At the r2SCAN meta-GGA level, tetragonal ordered W₀.₅Mo₀.₅Si(110) [P4mm, no. 99] (13.4 Å thick layer) shows a work function of 4.49 eV.
According to GGA-PBEsol, monoclinic PtGeSb(001) [P2₁/c, no. 14] (11.7 Å thick layer) has a work function of 4.63 eV.
According to r2SCAN+rVV10, orthorhombic NiNbTi(010) [Ima2, no. 46] (9.1 Å thick layer) has a work function of 3.58 eV.
At the GGA-PBEsol level, tetragonal Ru₂MoSi(110) [P4/mmm, no. 123] (8.1 Å thick layer) shows a work function of 4.72 eV.
At the WC level, a (11-20) film of RbPdF6 (about 8 Å thick (on the ordered crystal's own axes)) (remark: doubtful) shows a work function of 8.69 eV.
At the r2SCAN meta-GGA level, the (110) surface of Ta5W4Ru [P4/mmm] (4.5 Å film) shows a work function of 4.63 eV.
According to GGA-PBEsol, a film with its surfaces parallel to the (100) planes of NiPt₂Fe (about 9 Å thick, with cobalt in place of the outermost iron) has a work function of 5.21 eV.
At the mTASK level, tetragonal AlFeGe(001) [P4/nmm, no. 129] (10.9 Å thick layer) shows a work function of 3.48 eV.